When BiCuSeO (P4/nmm) (at 5 GPa) is calculated with LDA (remark: without LO-TO splitting), the highest-frequency Γ mode without LO–TO splitting is 452 1/cm. When Ge11C3 (Cm) is calculated with r²SCAN, the atomic volume is 17.6 Å³/atom.